{"compound": "tetragonal titanium dioxide", "space_group": "P4_2nm", "method": "revPBE", "orientationally averaged effective hole mass (harmonic average) [mₑ]": 2.894, "experiment": "TiO2 (anatase, I41/amd): hole mass = 0.8 m_e"}